## non-crystalline InGaZnO$_{4}$ carrying 6.9 OH per nm² of surface, N atom (in C12H33N4Zr; bonded to 2 C and Zr; one of 2 alike) of reacted Zr(NEtMe)4 (turned into C12H33N4Zr (with H from the slab, on Ga and O)), adsorbed at a surface density of 0.43 × 10¹⁴ per cm²
PBEsol ΔSCF on r²SCAN+rVV10 geometries results
remark: not checked against measurements; one small patch, and a learned potential made the glass; the surface is metastable, as it has a lower form; other products may be lower
N 1s core-level shift (CLS) referenced to N bonded to 2 C and Zr in a free Zr(NMeEt)4 molecule: -0.81 eV

## adsorbed acetylacetonato complex RhO(acac) on Rh(100), acac: acetylacetonate
rev-vdW-DF2 results
Bader charge on the adsorbate (net): -1.05 e
work function change upon adsorption at one adsorbate per 1.16 nm²: -0.79 eV
largest harmonic frequency of the adsorbed species: 3041 cm-1

## hydroxylated MgO(111) substrate with 13.1 × 10¹⁴ bridging OH groups/cm², Si atom (in SiH2; bonded to 2 H, and to 2 O of the surface) of reacted SiH2Cl2 (split into SiH2 (on O) and 2 × Cl (with no bond to the surface)), adsorbed at a surface density of 1.09 × 10¹⁴ per cm²
HSE06 ΔSCF on r²SCAN+rVV10 geometries results
remark: not checked against measurements; other products may be lower
Si 2p3/2 core-electron binding energy shift (ΔCEBE) from Si attached to 2 H and 2 Cl in an isolated SiH$_{2}$Cl$_{2}$ molecule: -4.13 eV

## H_i in a-In-Ga-Zn-O (In:Ga:Zn = 1:2:1), 171-atom model no. 6, E$_{F}$ = E$_{CBM}$, chemical potential from ½H$_{2}$
HISS results
remark: a learned potential made the glass; not checked against measurements
site-minimum formation energy, charge +1: -0.54 eV
ΔE$_{f}$(q = -1) at the lowest-energy site, with q = -1 limited to the hydride: 0.32 eV

## Si substituted at the Ta position in non-crystalline TaN, sample mean, one value per site
RPBE on r²SCAN geometries results
remark: not checked against measurements; a learned potential made the glass; only 2 sites gave a value; sites were chosen for an easy hop of the host's atom
binding energy to a neighboring Ta vacancy (positive = attractive): 0.28 eV
ΔQ relative to Ta self-diffusion (ΔE$_{m}$ − E$_{b}$, vacancy mechanism, E$_{b}$ > 0 for attraction): -1.19 eV

## Ru2Al3 (I4/mmm), dissolved Au, rich limits set by the pure elements or spontaneous vacancies, ignoring other compounds
r2SCAN results
remark: this method missed its lab check; this route is in doubt
equilibrium E$_{a}$ for Ru-vacancy-assisted diffusion from the ground-state site, Ru-rich: 5.81 eV
equilibrium activation energy for diffusion by the Al vacancy mechanism, relative to its most stable site (Ru-rich limit): 3.20 eV
equilibrium activation energy for diffusion by the Ru vacancy mechanism, relative to its most stable site (Al-rich limit): 3.90 eV
equilibrium E$_{a}$ for Al-vacancy-assisted diffusion from the ground-state site, Al-rich: 7.66 eV

## PbF$_{2}$(111) in the β phase, reaction Pb(Me2amd)* + F* + H(Me2amd)(g) → Pb(Me2amd)2* + HF(g) (Me2amd = N,N'-dimethylacetamidinate) at a top Pb atom (originally bonded to 7 F), 1.35 nm² supercell
RPBE//r²SCAN+rVV10 results
remark: not checked against measurements; may include a rearrangement of the surface
reaction energy of ligand uptake: 1.52 eV

## (0001) surface of β-Si$_{3}$N$_{4}$ covered with NH$_{2}$ (6.0 nm⁻²) and NH (6.0 nm⁻²), reaction N-H* + GeMe4 → N-GeMe3* + CH4 (first ligand exchange), cell area 1.50 nm²
r²SCAN+rVV10 results
remark: not checked against measurements
reactant adsorption energy (negative if bound): -0.45 eV
ΔE from infinitely separated reactants to infinitely separated products: -0.59 eV
reaction energy from isolated reactants to adsorbed products (before desorption): -0.74 eV
ΔE$_{des}$ (gaseous product): 0.15 eV

## In-Zn-O in the amorphous phase (In:Zn at. ratio 1:1), O atom (bonded to 2 In and 2 Zn; 2.83 Å from the defect) at an O vacancy with one H 4.2 Å away (charge +1; as H on metal; the missing O was bonded to 3 In and 1 Zn; the metals nearest to the vacant site are In at 2.0 Å, In at 2.3 Å, In at 2.5 Å, Zn at 2.6 Å and Zn at 2.6 Å)
LAK on r²SCAN geometries results
remark: such values missed their lab check; a learned potential made the glass
C_Q(¹⁷O): -2.19 MHz

## the gas-phase protolysis SiBr(NH2)3 + NH3 → Si(NH2)4 + HBr
transition-state theory with Eckart tunneling on PW6B95-D3(BJ)//ωB97X-D3(BJ) results
remark: the same calculation in ωB97M-V missed its lab check on rates
base-10 logarithm of the limiting high-pressure rate constant k$_{∞}$ in cm³ molecule⁻¹ s⁻¹ at 100 °C: -21.6
base-10 logarithm of the limiting high-pressure rate constant k$_{∞}$ in cm³ molecule⁻¹ s⁻¹ at 200 °C: -19.9
base-10 logarithm of the limiting high-pressure rate constant k$_{∞}$ in cm³ molecule⁻¹ s⁻¹ at 300 °C: -18.9
base-10 logarithm of the limiting high-pressure rate constant k$_{∞}$ in cm³ molecule⁻¹ s⁻¹ at 400 °C: -18.1

## Ruddlesden-Popper phase Ba$_{4}$Ti$_{3}$O$_{10}$, stress-free, space group Fmm2, the ideal Ruddlesden-Popper cell's axes a ≤ b
r²SCAN+rVV10 results
remark: not checked against measurements; the cell is polar, so this may be a frozen ferroelectric's response
P$_{ionic}$ from formal oxidation states: 15.8 μC/cm2

## bare Ag(111), ordered monolayer of the sulfonic acid C4H10O3S (R-SO3H → RSO3* + ½ H2, R = butyl), 3.97 molecules per nm², 2 per cell
optB88-vdW on rev-vdW-DF2 geometries results
remark: not checked against measurements; noisy by about 0.05 eV
bare-surface work function Φ$_{0}$: 4.81 eV